Computed values

Q: What does r2SCAN give for a S atom occupying an O lattice site (site 4 of 9) in Zr4YO9 [P1, no. 1] (S doping level: 11.1%)?
A: The lattice constant a is 5.482 Å, the lattice constant b is 6.059 Å, the lattice constant c is 6.245 Å, the mean distance from the doped site to its 9 nearest neighbours is 2.796 Å and the change in volume per atom is 8.481 %.

Task: estimate the r2SCAN result for the (100) face of calcium copper oxychloride (Ca2CuO2Cl2) [I4/mmm, no. 139] (d_slab = 3.8 Å).
Answer: density of states within about 0.2 eV of the Fermi level 0.197 states/eV per atom

Q: What does r2SCAN give for a neutral vacancy on the La sublattice in Co2LaBP [I4mm, no. 107] (25-atom supercell, referenced to the pure elements)?
A: The defect formation energy is 3.44 eV.

Task: estimate the r2SCAN result for the (11-20) face of tungsten dinitride (WN2) [P6422, no. 181] (d_slab = 6.8 Å).
Answer: surface energy 2.70 J/m²

Q: What does HSE06 give for a neutral vacancy on the Ag sublattice (site 2 of 5) in Ag15Pt [P-6m2, no. 187] (supercell size: 32 atoms, chemical potential limit: Pt-rich) (remark: doubtful: it includes the strain energy of another functional's geometry)?
A: The defect formation energy is 0.43 eV.

Q: What does PBEsol+DMFT give for a neutral vacancy on the S sublattice (site 3 of 7) in TiHf3S7Se [Cm, no. 8] (simulation box of 36 atoms)?
A: The largest lasting moment of a d shell in the paramagnet is 0.632 μB and the largest instantaneous moment of a d shell is 1.511 μB.

Task: estimate the AM05 result for Cu2Au8Mn [C2/m, no. 12].
Answer: density of states within about 0.4 eV of the Fermi level 0.307 states/eV per atom, spin polarisation near the Fermi level -8.34 % and largest spin moment on one atom 3.943 μB

Task: estimate the MS0 result for a Ti atom occupying a vanadium lattice site (next to 4 Al, 1 Mn and 9 V) in AlMnV4 [P4/mmm, no. 123] (site fraction 1/16) (remark: doubtful: it includes the strain energy of another functional's geometry).
Answer: substitution energy -0.28 eV

Q: What does PBEsol give for tantala (Ta2O5) [C2/m, no. 12]?
A: The elastic Debye temperature is 260.9 K.

Q: What does PBEsol give for Ga4PdSc5 [P4/mmm, no. 123]?
A: The energy of formation is -0.70 eV per atom.

Q: What does r2SCAN give for Ca6Mg2N [Fm-3m]?
A: The density of states within about 0.2 eV of the Fermi level is 0.796 states/eV per atom.

Task: estimate the HSEsol result for MnAu2Ag [I-4m2].
Answer: calculated band gap 0.00 eV

Q: What does HSE06 give for SnSr5S6 [C2/m, no. 12]?
A: The calculated band gap is 2.83 eV.

Q: What does HSE06 give for a neutral interstitial N atom in Cu2AuMg [P4/mmm, no. 123] (32-atom supercell, referenced to the pure elements) (remark: doubtful: it includes the strain energy of another functional's geometry)?
A: The defect formation energy is 1.33 eV.

Task: estimate the LDA result for InRuZr6Si [P-6, no. 174].
Answer: volume 19.7 Å³ per atom

Q: What does LDA give for Al3SrSi [I4mm, no. 107]?
A: The density of states within about 0.4 eV of the Fermi level is 0.414 states/eV per atom.